r2SCAN and HSE06 gives Y6FeSi2S14 [#143] (remark: signs depend on the cell's orientation) a piezoelectric stress coefficient (e11) of -0.02 C/m², a piezoelectric stress coefficient (e14) of 0.02 C/m², a piezoelectric stress coefficient (e15) of 0.23 C/m², a piezoelectric stress coefficient (e22) of -0.01 C/m², a piezoelectric stress coefficient (e31) of 0.53 C/m² and a piezoelectric stress coefficient (e33) of -1.98 C/m². r2SCAN predicts that V2B3 [#63] (remark: without LO-TO splitting) has a highest zone-center phonon of 934 cm⁻¹.